DFT results

PBEsol ΔSCF on r²SCAN geometries predicts that an interstitial H atom (H_i) in monoclinic ZrO2 in #14 (charge -1, atom: Zr with 1 H at 2.00 Å and 7 O at 2.07 to 2.36 Å, 2.0 Å from the defect) (remark: such values missed their lab check, which had only other elements) has a Zr 3d core-electron binding energy shift (ΔCEBE) relative to the pristine lattice of -0.51 eV.